Computed values

NiV2O6·4H2O(001) slab (C2/c), H-terminated, with O (out of VO2H2), O, VOH2 (out of VO2H2) and 2 O beneath, from the bulk band edges; HSE06; ionisation energy 8.30 eV
AlAs3In2 (I-4m2), O atom occupying an As lattice site (OAs), Wyckoff position 4f (0, 0.5, 0.57), growth conditions most favorable for the defect; r2SCAN+rVV10 with HSE06 band edges; defect formation enthalpy with the Fermi energy at midgap 2.92 eV
GeSbV6(110) slab (Pm-3), GeSb-terminated, with 2 V beneath and, on the other side, terminated by 2 V, with 2 V and 2 V beneath; r2SCAN; γ_avg 2.36 J/m²; mean direction-averaged surface stress (tensile positive) 3.4 N/m
S3Ti(001) slab (P2_1/m), terminated by 2 S, with Ti beneath; r2SCAN+rVV10; theoretical surface electronic gap 0.48 eV
Fe6Ge5 (C2/m), single tantalum impurity atom; r2SCAN (remark: it replaces Fe); dissolution energy at saturation 0.33 eV; misfit volume ΔV 9.8 Å³ per solute atom
dehydroxylated pyrophyllite (Al2O11Si4) (P-1), (001) slab, terminated by 2 O, with O beneath, from the bulk band edges; r2SCAN+rVV10; ionisation energy 7.26 eV
Bi2O9Sr4 (P2_1/c), H in an interstitial position (H(i)), in equilibrium with the competing phases the host would decompose into; r2SCAN with HSE06 band edges (remark: further charges may be stable); defect formation enthalpy with the Fermi energy at midgap -0.24 eV
CdP4Si2Zn (I-4), Fe atom occupying a Zn lattice site (FeZn); r2SCAN with HSE06 band edges; no. of unpaired e⁻ (charge +1) 5; no. of unpaired e⁻ (charge 0) 4; no. of unpaired e⁻ (charge -1) 3